| Formula | System | Functional | Remark | ΔE_seg,FS from substitutional bulk Cu, solute in as-cleaved position, negative if bound [eV] |
|---|---|---|---|---|
| Sb at the fcc Cu Σ9 (221)[1-10] symmetric tilt GB | solute coverage of one atom per 0.77 nm² | r²SCAN | not checked against measurements | -1.71 |